Task: estimate the DFT-PBE result for Ni2AgTe4 [Fd-3m] (remark: doubtful: it includes the strain energy of another functional's geometry).
Answer: energy of formation -0.15 eV per atom

Task: estimate the PBE+D3(BJ) result for Cu2STe [P4mm].
Answer: energy of formation -0.09 eV per atom

Q: What does DFT-PBEsol give for GaAlAsSb [Cm, monoclinic]?
A: The energy of formation is -0.23 eV per atom.

Task: estimate the PBE+D3(BJ) result for TiPBr [Pmmn].
Answer: energy of formation -1.01 eV per atom

Q: What does PET-OMat-S (machine-learned potential) give for Ti2NbN3 [Pmmm, orthorhombic]?
A: The energy of formation is -1.49 eV per atom.

Q: What does SCAN give for Zr5Al2C3 [R-3m] (remark: doubtful: it includes the strain energy of another functional's geometry)?
A: The energy of formation is -0.85 eV per atom.

Q: What does optB88-vdW give for rock-salt ZrN [Fm-3m] (remark: doubtful: it includes the strain energy of another functional's geometry)?
A: The energy of formation is -2.19 eV per atom.
When it is measured, the formation enthalpy is -365.5 kJ/mol (B1).

Task: estimate the DFT-PBE result for Na2Au2TeSe [Amm2].
Answer: energy of formation -0.52 eV per atom

Q: What does vdW-DF-cx give for MoReS4 [Pm, monoclinic]?
A: The energy of formation is -0.83 eV per atom.

Task: estimate the BLYP result for NaLiNb4O10 [C2/m, monoclinic] (remark: doubtful: it includes the strain energy of another functional's geometry).
Answer: energy of formation -2.65 eV per atom

Task: estimate the DFT (LDA) result for In2ScAlO6 [R3] (remark: doubtful: it includes the strain energy of another functional's geometry).
Answer: energy of formation -2.71 eV per atom

Task: estimate the PBE+D3(BJ) result for antimony sulfide (Sb2S3) [R-3m, rhombohedral].
Answer: energy of formation -0.34 eV per atom
Experiment gives Sb2S3 (Pnma) a formation enthalpy of -36 kcal/mol (298 K).

Task: estimate the DFT-PBE result for Pt2Co2Ga3Al3 [Pm, monoclinic].
Answer: energy of formation -0.57 eV per atom

Q: What does rVV10 give for Ga4Te3S [Cm]?
A: The energy of formation is -0.40 eV per atom.

Task: estimate the DFT (LDA) result for Cs4Pb4Br11Cl [Pm, monoclinic].
Answer: energy of formation -1.62 eV per atom

Q: What does r2SCAN+SOC give for PtPdSi2 [Pmc21, orthorhombic] (remark: doubtful: it includes the strain energy of another functional's geometry)?
A: The energy of formation is -0.58 eV per atom.

Q: What does r2SCAN+rVV10 give for ordered WS1.5Te0.5 [Pmn21, orthorhombic] (remark: doubtful: it includes the strain energy of another functional's geometry)?
A: The energy of formation is -0.71 eV per atom.

Task: estimate the rev-vdW-DF2 result for CrMnP2S6 [C2, monoclinic].
Answer: energy of formation -0.47 eV per atom

Task: estimate the optB86b-vdW result for a 2D sheet of alpha-germanium monoselenide (number of layers: 1) (remark: doubtful: it includes the strain energy of another functional's geometry).
Answer: energy of formation -0.14 eV per atom

Task: estimate the DFT (LDA) result for Mo3SSe4Te [Cm, monoclinic] (remark: doubtful: it includes the strain energy of another functional's geometry).
Answer: energy of formation -0.70 eV per atom

Task: estimate the DFT (LDA) result for Sn2Ge2AsS2Cl [Pm, monoclinic].
Answer: energy of formation -0.37 eV per atom

Q: What does PBE+D3(BJ) give for a sheet of WCTe [Cmc21] (1 layer)?
A: The energy of formation is 0.61 eV per atom.

Q: What does SevenNet-l3i5 (machine-learned potential) give for double perovskite barium yttrium tantalate [Fm-3m, cubic]?
A: The energy of formation is -3.16 eV per atom.

Q: What does DFT-r2SCAN give for ilmenite-type potassium metaantimonate?
A: The energy of formation is -1.78 eV per atom.

Q: What does vdW-DF-cx give for PbSnSSe [R3m] (remark: doubtful: it includes the strain energy of another functional's geometry)?
A: The energy of formation is -0.57 eV per atom.

Q: What does DFT-PBEsol give for mercury gallium telluride (HgGa2Te4) [I-42m, tetragonal]?
A: The energy of formation is -0.26 eV per atom.

Q: What does DFT-PBEsol give for Ta3VNb2N6 [P31m]?
A: The energy of formation is -1.34 eV per atom.

Task: estimate the TPSS result for a 2D sheet of AuTlI4 [P21/c, monoclinic] (number of layers: 1) (remark: doubtful: it includes the strain energy of another functional's geometry).
Answer: energy of formation -0.31 eV per atom

Q: What does DFT-r2SCAN give for Si8Ge3C3Sn2 [P3m1, trigonal]?
A: The energy of formation is 0.51 eV per atom.

Q: What does PBE+D3(BJ) give for a sheet of Sb4SSeTe4 [Cm] (1 layer)?
A: The energy of formation is -0.08 eV per atom.

Task: estimate the SevenNet-0+D3(BJ) (machine-learned potential) result for Sn3S4Se2 [C2/m, monoclinic].
Answer: energy of formation -0.50 eV per atom

Task: estimate the r2SCAN+D3(BJ)-ATM result for TaSnS4 [P2/m, monoclinic].
Answer: energy of formation -0.88 eV per atom